Formula  System  Functional  Saddle-point distance R(H···O) of the bond formed in the reaction [Å]  Saddle-point distance R(N···Ti) of the bond formed in the reaction [Å]  Saddle-point distance R(H···N) of the bond broken in the reaction [Å]
clean anatase TiO2(101)  reaction NH3 → NH2* + H* (dissociative adsorption), A_cell = 1.16 nm²  r2SCAN+rVV10  1.05  2.02  1.73